At the PBE level, zinc indium selenide in #82 ((001)-plane biaxial strain: -2%) shows a strain perpendicular to the (001) plane of 1.891 %.
At the PBEsol level, tetragonal tungsten silicide ((001)-plane biaxial strain: -2.4%) shows a strain perpendicular to the (001) plane of 0.972 %.
At the PBE+D3(BJ) level, tungsten triselenide in #127 ((001)-plane biaxial strain: -1.5%) shows a strain perpendicular to the (001) plane of 0.621 %.
At the PBE level, ZnCd2Se3 in #119 ((001)-plane biaxial strain: -3%) shows a strain perpendicular to the (001) plane of 3.735 %.
According to PBEsol, barium aluminum tantalate in #123 ((001)-plane biaxial strain: +2%) has a strain perpendicular to the (001) plane of -1.640 %.
According to PBE, ordered Hf0.5Zr1.5Au3In3 in #121 ((001)-plane biaxial strain: -0.8%) has a strain perpendicular to the (001) plane of 0.935 %.
At the r2SCAN level, VTiHfN3 in #107 ((001)-plane biaxial strain: +2.4%) shows a strain perpendicular to the (001) plane of -1.195 %.
According to PBE, ordered InP0.5As0.5 in #115 ((001)-plane biaxial strain: +1.5%) has a strain perpendicular to the (001) plane of -1.663 %.